1. PbCu2Ge2O7 [Cmcm]: r2SCAN+U E_f -1.46 eV/atom
2. Ca2Hf7O16 [R-3]: r2SCAN E_f -3.74 eV/atom
3. CaAlZr6N8 [R3m]: r2SCAN E_f -1.83 eV/atom
4. Tl2CaTe2 [R-3m]: r2SCAN+rVV10 E_f -0.94 eV/atom
5. ZnSn2Te [R3m]: HSE06 E_f -0.19 eV/atom
6. Li7Si2B18 [Amm2]: r2SCAN E_f -0.17 eV/atom
7. ZrTaC2 [R-3m]: PBEsol E_f -0.85 eV/atom
8. Te2SeO7 [Pmn21]: r2SCAN+D4 E_f -0.93 eV/atom